Computed values

## Sr3Cu2Ge3 (Cmcm), (001) surface, 7.9 Å film
HSE12s results
DOS within ~0.2 eV of E_F: 0.765 states/eV per atom

## Zr4GeC2S (11-20) (No. 187), 6.7 Å film
r2SCAN+D3(BJ) results
DOS within ~0.2 eV of E_F: 0.560 states/eV per atom

## ordered InP0.2As0.8 (No. 139)
r2SCAN+SOC results
DOS within ~0.2 eV of E_F: 0.503 states/eV per atom

## Hf2ZrN (100) (No. 65), 9.6 Å film
HSE06 results
DOS within ~0.2 eV of E_F: 0.434 states/eV per atom

## VAu3 (110) (No. 129), 4.4 Å film
HSE06 results
DOS within ~0.2 eV of E_F: 0.440 states/eV per atom

## BaScAs (101) (No. 129), 11.9 Å film
r2SCAN+SOC results
DOS within ~0.2 eV of E_F: 1.032 states/eV per atom

## TiRh5Ga4 (No. 123)
PBEsol results
DOS within ~0.2 eV of E_F: 0.443 states/eV per atom
polycrystalline shear modulus in the Voigt-Reuss-Hill approximation: 79.93 GPa
Hill Young's modulus E_H: 213.0 GPa
C11: 329.7 GPa
C12: 130.9 GPa
C13: 175.1 GPa

## Sc6RuP2 (10-10) (No. 189), 12.4 Å film
r²SCAN results
DOS within ~0.2 eV of E_F: 0.966 states/eV per atom

## Y2AgSe (001) (No. 63), 4.1 Å film
BLYP results
DOS within ~0.2 eV of E_F: 0.930 states/eV per atom

## CaMgAu2 (110) (No. 123), 12.1 Å film
PBEsol results
remark: doubtful
DOS within ~0.2 eV of E_F: 0.516 states/eV per atom

## gamma-Ni (111), 12.0 Å film
LDA results
DOS within ~0.2 eV of E_F: 1.798 states/eV per atom
electron spin polarization in an energy window around E_F: -80.62 %
highest spin magnetic moment among all atomic sites: 0.696 μB

## AuCu3In (001) (No. 74), 19.1 Å film
PBEsol results
DOS within ~0.2 eV of E_F: 0.292 states/eV per atom